Computed values

Ti₈CO in Fm3̄m, cubic
functional: DFT (PBEsol)
theoretical band gap Eg: 0.00 eV

Cd₄SnSe₅ in I4/mmm, tetragonal
functional: HISS
mean atomic volume: 23.5 Å³ per atom

SrSbAs in P3m1, trigonal
functional: SevenNet-l3i5 (machine-learned potential)
remark: doubtful
E_form: -0.58 eV/atom

HfNb3PtIn in P1
functional: r2SCAN meta-GGA
mean atomic volume: 18.4 Å³ per atom

NaZnSeH in R-3m, +0.75% biaxial strain in the (11-20) plane
functional: r2SCAN+SOC
mean atomic volume: 18.5 Å³ per atom

ordered Cd₀.₂Zn₀.₈S in R3m, rhombohedral
functional: HSE06 hybrid DFT
mean atomic volume: 21.0 Å³ per atom

B₃N₂P in I4̄m2, tetragonal, at a pressure of 12 GPa
functional: r2SCAN meta-GGA
theoretical lowest direct band-gap energy E_dir: 1.897 eV

gamma-InSe in R3m, rhombohedral
functional: PET-OMat-S+D3(BJ) (machine-learned potential)
lowest zone-centre optic mode frequency (negative when imaginary): 39.27 1/cm

YZr2Al in P4/mmm
functional: HSE06 hybrid DFT
E_form: -0.16 eV/atom

GaAl3As3Sb in Cm
functional: GFN1-xTB (tight binding)
mean atomic volume: 23.2 Å³ per atom

Ca₂ThS₄ in Cmmm, orthorhombic, under uniaxial strain of -1.5% in the [001] direction
functional: HSE06 hybrid DFT
theoretical lowest direct band-gap energy E_dir: 3.598 eV

Ni₅SbTe₂ in I4/mmm, tetragonal, at a pressure of 8 GPa
functional: rVV10
theoretical band gap Eg: 0.00 eV

Mg₂Rh in P3̄m1, trigonal
functional: r2SCAN meta-GGA
E_form: -0.37 eV/atom

CoMn₇ in Fm3̄m, cubic
functional: HSE12
remark: doubtful
lowest zone-centre optic mode frequency (negative when imaginary): 64.39 1/cm

ordered Si₀.₂₅Ge₀.₇₅ in Cmcm, orthorhombic
functional: DFT (PBEsol)
mean atomic volume: 22.0 Å³ per atom

Ba₂Te₂SeS in P1, triclinic, (001) plane strained biaxially by +2.4%, remaining dimensions unchanged
functional: GW (G0W0@r2SCAN)
theoretical lowest direct band-gap energy E_dir: 2.228 eV